Calculations on a Si atom (in C3H9Si; bonded to 3 C, and to Rh of the surface) of the adsorbed product of the step SiMe3(NMe2) → SiMe3* + NMe2* on clean Rh(111) (θ = 1.01 nm⁻²) with r²SCAN+rVV10 (remark: the product may have lower forms) yield a d(Si–C) of 1.89 Å, a Si–Rh bond length to the surface of 2.34 Å and a height relative to the topmost heavy atom of the surface before adsorption of 2.4 Å.
Calculations on a surface Sn atom (bonded to 5 O, and to Cl of the adsorbate; 1.3 Å below the adsorbate-free surface's top heavy atom) beside reacted SiMe3Cl (split into C3H9Si (on O) and Cl (on Sn)) on pristine rutile SnO2(110) (θ = 0.78 nm⁻²) with HSE06 ΔSCF on r²SCAN+rVV10 geometries (remark: its lab check passed, but had no case like this; other products may be lower; less sure, as electrons probably drifted into a level that the hole pulls down) yield a Sn 3d5/2 binding energy shift relative to the substrate peak of 0.20 eV.